r2SCAN predicts that Ba3PbNd8Pd4O20 (space group Pc) (remark: 4f levels left out) has a computed energy gap of 2.66 eV.
r2SCAN+rVV10 gives beta-HgCrO4(112) (non-spin-polarized) an ionization energy of 7.06 eV.